formula & symmetry & system & theory & remark & result \\
\hline
AgMgRhH6 & F-43m & - & GGA-PBEsol & - & static dielectric constant 17 \\
Zr4PtCu & I422 & - & MS-PBEl & - & formation energy -0.5 eV per atom \\
TiMoPtNi & Pmmm & same cell size and shape as VMoPtNi & HSE06 & - & theoretical band gap 0.0 eV \\
Cd2HfSnO6 & R3 & - & HSE06 & - & theoretical smallest valence-to-conduction band gap at the same k-point 3.602 eV \\
Sr3Ga3Ge2SbO14 & P321 & - & GGA-PBEsol & - & static dielectric constant 16 \\
FeAl & Imma & at 4 GPa & LDA & doubtful: the cells may differ in a second way, such as a distortion that only some of them made, so their differences needn't come from the stated change & net spin moment 0.9 Bohr magnetons per atom \\
ZnHfO3 & R-3 & - & r2SCAN+D3(BJ) & - & static dielectric constant 19 \\
NaLi3HfS4 & P-43m & - & MACE-MPA-0 (machine-learned potential) & - & cell volume per atom 25 A^3/atom \\
NbSi2C3 & I-4m2 & - & MS-B86bl & - & cell volume per atom 12 A^3/atom \\
Zr2TiHfO8 & Imm2 & - & HSE06+BSE & - & electron–hole binding energy of the lowest direct excitonic state 0.667 eV; index of refraction at 589 nm (excitons included) 2.277 \\
WC-type MoP & - & uniaxially strained by +0.8% along [1-100] & rVV10 & - & density of states within about 0.2 eV of the Fermi energy 0.440 states/eV per atom; ⟨vF⟩ 5.637 10⁵ m/s; strain energy per atom 0.772 meV per atom; σ_uniaxial (tensile > 0) 2.073 GPa \\
Hg4Se3Te & R3m & - & GGA-PBEsol & - & C44 12.09 GPa; isotropic Poisson ratio (VRH) 0.369; polycrystalline longitudinal elastic wave velocity vl 2.889 km s⁻¹; polycrystalline shear wave velocity 1.316 km s⁻¹; elastic Debye temperature θD 141.8 K \\